Computed values

intermetallic Ca$_{4}$GaBi [C2/c] | r2SCAN | ⟨q$_{Bader}$⟩(Ca) 1.21 e | ⟨q$_{Bader}$⟩(Ga) -2.50 e | ⟨q$_{Bader}$⟩(Bi) -2.32 e
intermetallic SrCa$_{6}$Mg$_{6}$ [Immm] | r2SCAN | unscreened Drude plasma frequency ħω_p 4.10 eV | lowest bare plasma energy over all polarisations 3.57 eV | energy of the lowest plasmon mode 9.40 eV | plasmonic FOM (−Re ε/Im ε) at 633 nm 2.1 | solar absorptance α$_{s}$ (opaque) 21 % | fraction of daylight transmitted by a 10-nm-thick film 55 %
C7H6ClN5Zn [Cc] | r2SCAN with spin–orbit coupling | band gap E$_{g}$ including spin-orbit coupling (r2SCAN) 3.70 eV
intermetallic Co$_{2}$NiRh [Pmma] | r2SCAN | average volume per atom 12 Å³/atom
AgIBr [P$\bar{1}$] | r2SCAN+rVV10 | compression modulus 20 GPa
InOsO4 [P21/c] | r2SCAN | m$_{e}$* along [101] 0.90 m0 | m$_{e}$* along [10$\bar{1}$] 1.9 m0 | electron mass parallel to the b-axis 2.4 m0
LiTl$_{4}$Np$_{3}$Te$_{8}$ (lithium thallium neptunium telluride) [R$\bar{3}$m] | r2SCAN+rVV10 | maximum ρλ over the transport axes 78.8 ×10⁻¹⁶ Ω m² | transport spin polarization P$_{t}$ 56 %
KEuFe$_{4}$P$_{4}$ (potassium europium iron phosphide) [P4/mmm] | r2SCAN | band center ε_3d − E$_{F}$ of occupied Fe states -2.55 eV | number of 3p electrons per phosphorus atom in filled states 3.9 | band center ε_3p − E$_{F}$ of occupied P states -3.64 eV